First-principles data

Formula	Case	Functional	Remark	Transition level above valence band of amorphous InGa3Zn2O8 (+1/0) [eV]
O vacancy in the vicinity of the a-InGa3Zn2O8/a-Al2O3 interface	0.3 Å into the amorphous InGa3Zn2O8 from interface 1	TASK	one site in one model; a metastable level in HSE06; the same calculation in HSE06 missed its lab check	1.34